Simulation summary

V2MnBr6 (C2/m) | optB86b-vdW (remark: not the ground state; doubtful: it includes the strain energy of another functional's geometry) | ΔHf -1.05 eV atom⁻¹
Sc4AuCu2Ga (R-3m), Ag substituting for Au, 1 in 4 | GGA-PBEsol | mean density of states in a window of roughly ±0.4 eV centred on EF 0.783 states/eV per atom
Sn2O3 (ditin trioxide) (C2/m, #12), isolated sheet, 2-layer | r²SCAN+D3(BJ) (remark: doubtful) | hole effective mass (harmonic mean over directions) 1.232 mₑ
TaMoIr2 (P4/mmm, #123), neutral V(Ta) defect, 32-atom cell, chemical potentials of the pure elements | r2SCAN meta-GGA | defect formation enthalpy ΔHf 4.45 eV
Li5AgO4 (C2/m, #12) | r2SCAN meta-GGA (remark: doubtful: two programs disagree under PBEsol) | theoretical band-gap energy 1.73 eV
Ti2GaN MAX phase, C(N) defect, C doping level: 25% | HSE06 hybrid DFT | mean density of states in a window of roughly ±0.4 eV centred on EF 0.298 states/eV per atom
Mn2Hf2ZrS8 (C2) | PET-OMat-S (machine-learned potential) | Voigt–Reuss–Hill shear modulus 23.50 GPa | Young's modulus (Voigt–Reuss–Hill average) 61.74 GPa | highest phonon frequency at q = 0 for the cell used in the calculation 356.2 1/cm | alloy formation enthalpy from the C2/m parent compounds Mn2Zr3S8 and Mn2Hf3S8 -0.686 meV/atom | Poisson's ratio (Hill) 0.314 | vL (polycrystal) 4.237 km/s
Ba2TaRuO6 (P4/mmm, #123), N(O) defect (next to 2 Ta), site fraction 1/24 | r²SCAN+rVV10 | mean density of states in a window of roughly ±0.4 eV centred on EF 0.200 states/eV per atom | spin polarization near the Fermi level -58.00 % | total spin moment ms of the cell 5 μB | largest atomic spin magnetic moment 0.804 μB
Pt8Sn (001) (I4/mmm, #139), d_slab = 5.9 Å | r²SCAN+SOC | WF 5.43 eV
AuCoS2 (R-3m), (10-10) surface, 3.8 Å film | GGA-PBEsol | mean distance to the closest neighbouring atom 2.157 Å | slab thickness d between the centres of the outermost atoms 4.161 Å | smallest interatomic separation 2.056 Å
CdO, (101) film, about 10 Å thick, with Mg for the outermost Cd | GGA-PBEsol | electron affinity χ 4.36 eV
Nb2Ni3Si (R-3m, #166), neutral Ni(Nb) defect, 24-atom supercell | GGA-PBEsol | mean density of states in a window of roughly ±0.4 eV centred on EF 1.008 states/eV per atom
CrPd14Ag (P4/mmm, #123), neutral V(Pd) defect (site 1 of 5), 32-atom supercell | SCAN+rVV10 | mean density of states in a window of roughly ±0.4 eV centred on EF 1.139 states/eV per atom | spin polarization near the Fermi level 31.13 % | largest atomic spin magnetic moment 3.369 μB
Ca2PdCuAl4 (010) (Amm2, #38), d_slab = 8.3 Å | vdW-DF2 | mean density of states in a window of roughly ±0.2 eV centred on EF 0.566 states/eV per atom
GdCoBC (Cc, #9) | BEEF-vdW | mean density of states in a window of roughly ±0.4 eV centred on EF 0.570 states/eV per atom | spin polarization near the Fermi level 3.45 % | largest atomic spin magnetic moment 6.769 μB
InGa2BAs4 (Cm, #8) | MACE-MPA-0 (machine-learned potential) | Voigt–Reuss–Hill shear modulus 29.21 GPa | Young's modulus (Voigt–Reuss–Hill average) 76.03 GPa | Poisson's ratio (Hill) 0.301 | calculated Vickers hardness (empirical relation) 4.411 GPa | vL (polycrystal) 4.455 km/s | isotropic aggregate VS 2.376 km/s